crystal  space group  case  functional  remark  result
InGaAl2Sb4  No. 115  -  DFT-LDA  -  electron band mass 0.03 mₑ
YZrIr2Al  No. 119  +2.4% strain along the [001] axis, no transverse cell relaxation  GGA-PBEsol  -  density of electronic states g(E) within roughly 0.2 eV on either side of the Fermi level 0.718 states/eV per atom; ΔE vs. the undeformed cell 8.358 meV atom⁻¹; uniaxial stress (tension positive) 5.489 GPa
TaTi2CN2  Cm  -  PET-OMat-S (machine-learned potential)  without LO-TO splitting  highest Γ-point phonon frequency 632 cm-1
SrMgPtGe2  I-4m2  +0.75% biaxial strain in the (001) plane  GGA-PBEsol  without LO-TO splitting  highest Γ-point phonon frequency 284 cm-1
KAgC2  No. 123  -  MACE-MPA-0 (machine-learned potential)  -  cell volume per atom 25 Å³/atom
RbBaBi  No. 194  -  r²SCAN  -  theoretical smallest direct gap 0.489 eV
Ti2Pt2NiCuAl2  P-4m2  at 10 GPa  GGA-PBEsol  without LO-TO splitting  highest Γ-point phonon frequency 363 cm-1
WMo2C3  Amm2  -  RPA@PBEsol  doubtful: it includes the strain energy of another functional's geometry  heat of formation -0.2 eV/atom